{"formula": "LiTiSCl3", "sg": "P-31m", "xc": "rev-vdW-DF2", "crystal density [g/cc]": 2.63, "signed distance to the hull of all other phases (positive above) [meV per atom]": 7}
{"formula": "BaPbCr2O5", "sg": "P-1", "xc": "r²SCAN+U", "crystal density [g/cc]": 6.48, "signed distance to the hull of all other phases (positive above) [meV per atom]": 67}
{"formula": "Ag2InGe", "sg": "F-43m", "xc": "r2SCAN", "crystal density [g/cc]": 8.51, "signed distance to the hull of all other phases (positive above) [meV per atom]": 293, "cohesive energy of the solid [eV atom⁻¹]": 2.75, "N(E_F) [per eV per atom]": 0.52}
{"formula": "Co4Al", "sg": "I4/m", "xc": "r2SCAN", "crystal density [g/cc]": 7.69, "signed distance to the hull of all other phases (positive above) [meV per atom]": 91, "cohesive energy of the solid [eV atom⁻¹]": 4.62, "N(E_F) [per eV per atom]": 0.63}
{"formula": "Sr2CaH6", "sg": "P-62m", "xc": "r2SCAN", "crystal density [g/cc]": 3.01, "signed distance to the hull of all other phases (positive above) [meV per atom]": 14, "cohesive energy of the solid [eV atom⁻¹]": 2.84}
{"formula": "ZnAlCrO4", "sg": "Imma", "xc": "r²SCAN+U", "crystal density [g/cc]": 5.01, "signed distance to the hull of all other phases (positive above) [meV per atom]": 2}
{"formula": "Gd2RuO5", "sg": "C2/c", "xc": "r2SCAN", "crystal density [g/cc]": 7.81, "signed distance to the hull of all other phases (positive above) [meV per atom]": 98, "cohesive energy of the solid [eV atom⁻¹]": 6.30}
{"formula": "Ta5Ni2C5", "sg": "I4/mmm", "xc": "r2SCAN", "crystal density [g/cc]": 13.40, "signed distance to the hull of all other phases (positive above) [meV per atom]": 67, "cohesive energy of the solid [eV atom⁻¹]": 7.80, "N(E_F) [per eV per atom]": 0.49}
{"formula": "Ti3Zn2N", "sg": "P4132", "xc": "r2SCAN", "crystal density [g/cc]": 6.02, "signed distance to the hull of all other phases (positive above) [meV per atom]": 48, "cohesive energy of the solid [eV atom⁻¹]": 4.47, "N(E_F) [per eV per atom]": 0.74}
{"formula": "GdZn3O4", "sg": "P21/m", "xc": "r2SCAN", "crystal density [g/cc]": 6.53, "signed distance to the hull of all other phases (positive above) [meV per atom]": 78, "cohesive energy of the solid [eV atom⁻¹]": 4.58, "N(E_F) [per eV per atom]": 0.02}
{"formula": "Li4MoO4", "sg": "Cmcm", "xc": "r2SCAN", "crystal density [g/cc]": 3.39, "signed distance to the hull of all other phases (positive above) [meV per atom]": 139, "cohesive energy of the solid [eV atom⁻¹]": 4.60}
{"formula": "TaNb2C3", "sg": "P63/mmc", "xc": "r2SCAN", "crystal density [g/cc]": 9.89, "signed distance to the hull of all other phases (positive above) [meV per atom]": 30, "cohesive energy of the solid [eV atom⁻¹]": 7.92, "N(E_F) [per eV per atom]": 0.33}